compound	symmetry	case	functional	remark	result
zinc-blende SnGe	-	-	r²SCAN+rVV10	-	volumetric mass density 5.59 g cm⁻³; cohesive energy of the solid 3.73 eV atom⁻¹; electronic density of states at the Fermi level N(E_F) 0.003 per eV per atom
ThTcGaH2	Cmcm	(112) facet	RPBE	-	DFT-RPBE adsorption energy E_ad of molecularly adsorbed N2 -0.66 eV
LuZr2Pt3Sn2Bi	Imm2	(100) surface	DFT-r2SCAN	-	surface energy per unit area 1.63 J m⁻²
Cu2GaAlO4	C2/c	-	DFT-HSE06	-	magnetic moment 0.00 μB/atom
BaCuSF (barium copper sulfur fluoride)	P4/nmm	-	the study of doping limits (r²SCAN, against HSE06's band edges)	-	n-type doping limit below the CBM 1.86 eV; p-type Fermi-level pinning energy above the valence-band maximum -0.43 eV; larger of the doping-limit offsets E_C − E_lim(n) and E_lim(p) − E_V 1.86 eV
KLaTe2	R-3m	(0001) surface	DFT-r2SCAN	-	surface energy per unit area 0.37 J m⁻²
Hf3NiPt2	C2/c	(010) facet, spin-unpolarized	DFT-r2SCAN	-	WF 4.03 eV
SrNd2Co2ThO8	P4/mmm	-	DFT-HSE06	4f moments left out	maximum magnetic moment on an individual atom 2.50 μ_B; volume magnetization μ_0M 0.00 T; E(lowest non-FM order) − E(FM) -99 meV per magnetic atom
RaGe4O9	P-6c2	-	DFT-HSE06	-	theoretical E_g (direct) 4.88 eV; theoretical E_g (with SOC) 4.77 eV
Cd13TeS12	R-3	(01-12) facet	r²SCAN+rVV10	-	surface energy per unit area 0.70 J m⁻²
NdGeC6	P6/mmm	-	r²SCAN+D4	4f moments left out	magnetic moment 0.00 μB/atom
Mn3Zn2N	P4_132	-	DFT-r2SCAN	-	volume 11.9 Å³ per atom